First-principles data

LDA gives orthorhombic AgPd8Zn2 (space group Immm) (remark: doubtful: it includes the strain energy of another functional's geometry) a formation energy of -0.1 eV per atom.
r²SCAN predicts that RuNi4 (space group Immm) has a formation energy of 0.1 eV per atom.
PET-MAD-S 1.6 (machine-learned potential) predicts that monoclinic MoS2Se2Ta (space group P2/m) (remark: doubtful: it includes the strain energy of another functional's geometry) has a formation energy of -1.0 eV per atom.
BEEF-vdW gives monoclinic Ca8Ga2Si (space group C2/m) (remark: doubtful: it includes the strain energy of another functional's geometry) a formation energy of -0.3 eV per atom.
PBEsol predicts that orthorhombic In2Pt5 (space group Cccm) has a formation energy of -0.3 eV per atom.
HSE06 predicts that Y4MnRe5Ni2Si8 (space group I-42m) (remark: doubtful: the cell isn't fully relaxed) has a formation energy of -0.6 eV per atom.
LDA predicts that tetragonal AgBrCl5Cs2Pb (space group I4) has a formation energy of -1.5 eV per atom.
PET-MAD-S 1.6 (machine-learned potential) predicts that InGa4AsSb4 (space group Cm) has a formation energy of -0.3 eV per atom.